Simulation summary

Formula, System, Theory, Remark, Passivation reaction energy (negative if exothermic) exchanging atoms with α-rhombohedral B and Si (Fermi level at mid-gap of Si0.75Ge0.25) [eV]
Si dangling bond (backed by three Si) with B in place of the Si near the interface of SiO2 on Si0.75Ge0.25(001) strained to Si, 0.8 Å into the Si0.75Ge0.25 from interface 2, HISS, one site in one model; not checked against measurements, 0.92